DFT results

Calculations on cubic Fe4ScY [F-43m] with r2SCAN yield an average Bader volume of Y of 14.8 Å3, an average Bader volume of Sc of 11.6 Å3 and an average Bader volume of Fe of 16.8 Å3.
With r2SCAN+U, we obtain for Na2Ni(SO4)2·4H2O [P21/c] an effective valence band density of states (300 K) of 7.2e+20 cm^-3, a splitting between the top valence band and the next same-spin band of 0.00 eV and an energy separation between the spin-up and spin-down valence-band maxima of 0.07 eV.